Calculated properties

Q: What does DFT-HSE06 give for the point defect Mo_{Zn} in wurtzite ZnSe in No. 186 (substitution level 1/18) (remark: doubtful: it includes the strain energy of another functional's geometry)?
A: The substitutional energy is 3.7 eV.

Q: What does DFT-PBEsol give for a (100) film of Rb3NiO2 (about 9 Å thick, with Na for the outermost Rb) (remark: doubtful)?
A: The work function φ is 2.4 eV.

Task: estimate the DFT-r2SCAN result for the neutral point defect V_{Ir} in Ba2IrCu in No. 160 (28 atoms per supercell).
Answer: DOS near EF (about ±0.4 eV) 0.657 states/eV per atom

Q: What does TASK give for Sr4Se3Te in No. 139 (remark: doubtful)?
A: The electron effective mass m* is 0.39 m₀.

Q: What does DFT-r2SCAN give for Pb substituting for Al in LiCd2AlSe4 in I-4 (1 in 5)?
A: The calculated largest eigenvalue gap in the neighborhood of the Fermi level is 1.000 eV and the calculated energy gap between occupied and unoccupied states is 0.192 eV.

Task: estimate the vdW-DF result for the point defect Ga_{Zn} in CaCu2Zn2 in No. 139 (substitution level 1/10).
Answer: DOS near EF (about ±0.4 eV) 0.446 states/eV per atom

Task: estimate the DFT-PBEsol result for Ba3Cu2O5 in No. 71.
Answer: lowest zone-centre optic mode frequency (negative when imaginary) 69.35 1/cm

Q: What does DFT-PBEsol give for Fe9CoPt2 in No. 123?
A: The DOS near EF (about ±0.4 eV) is 0.828 states/eV per atom, the degree of spin polarisation around EF is -38.85 % and the maximum local spin moment is 2.820 Bohr magnetons.

Q: What does DFT-HSE06 give for Li2Mg4Ni2Ag in No. 8 (remark: doubtful: it includes the strain energy of another functional's geometry)?
A: The alloy formation enthalpy from the P-3m1 parent compounds Mg6Ni2Ag and Li6Ni2Ag is -25.15 meV/atom.

Task: estimate the HSE12 result for MgHfSn2 in No. 166.
Answer: calculated bandgap 0.0 eV

Task: estimate the DFT-r2SCAN result for the point defect P_{N} in Zr4AlN2 in No. 63 (12.5% P-doped).
Answer: DOS near EF (about ±0.4 eV) 0.403 states/eV per atom

Task: estimate the DFT (LDA) result for the point defect As_{P} (site 7 of 7) in In4Ga3P7 in No. 160 (substitution level 1/21) (remark: doubtful: it includes the strain energy of another functional's geometry).
Answer: substitutional energy 0.1 eV